Simulation summary

Sc₃AuGa₂ (P4/mmm, No. 123) / DFT (PBEsol) / formation enthalpy -0.7 eV/atom
ordered Cd₀.₄Zn₀.₆S₀.₄Se₀.₆ (Imm2, No. 44), substitutional gallium on the zinc site (GaZn) (next to 2 S and 2 Se), 1 out of 9 / HSE06 hybrid DFT (remark: doubtful: it includes the strain energy of another functional's geometry) / substitution energy E_sub 1.7 eV
ordered Hf₀.₇₅Zr₀.₂₅CoNiZn (P4̄3m, No. 215) / DFT (PBEsol) / atomic volume 13 Å³/atom
KPbF2Br (Cmcm), (100) surface, 5.9 Å film / HSE06 hybrid DFT / theoretical E_gap 4.9 eV